Calculated properties

r2SCAN on HSE06 geometries gives Hf-site Pb in monoclinic hafnium(IV) oxide (P2₁/c) (+1 charge state, S = 1/2, symmetry close to C1) a summed spin population Σρ(Hf) of -0.05 electrons, a summed spin population Σρ(O) of 1.05 electrons and a summed spin population Σρ(Pb) of 0.00 electrons.